First-principles data

compound, space group, theory, bulk modulus under hydrostatic pressure [GPa]
tetragonal ZnBeS2, No. 122, "r²SCAN+rVV10, under hydrostatic pressure", 90